PW91 run on Al₂PAs (R3m, no. 160) (remark: doubtful: it includes the strain energy of another functional's geometry) finished: formation energy = -0.6 eV per atom
rev-vdW-DF2 run on SnGe₃Se₄ (P2₁/m, no. 11), sheet, layer count 2 finished: mean distance to the closest neighbouring atom = 2.594 Å, height difference Δz between the highest and lowest atoms = 8.397 Å, average interlayer spacing = 5.701 Å